Y2Be2[B2O6(OH)](OH)3 in P21 was studied in r2SCAN+rVV10, where its theoretical bandgap equals 5.3 eV. Within HSE06, hexagonal C₇Mg₆Na₂O₂₁ in #190 is found to have a theoretical bandgap of 6.7 eV.